Calculations on hexagonal In2SrP2 (No. 194) (at 300 K) with r2SCAN+rVV10 yield an a-axis lattice thermal conductivity of 8.8 W m-1 K-1, a b-axis lattice thermal conductivity of 8.8 W m-1 K-1 and a κL along c of 5.8 W m-1 K-1.
With r2SCAN, we obtain for hexagonal Tb2OSeF2 (No. 176) (at 600 K) an a-axis lattice thermal conductivity of 1.2 W m-1 K-1, a b-axis lattice thermal conductivity of 1.2 W m-1 K-1 and a κL along c of 3.1 W m-1 K-1.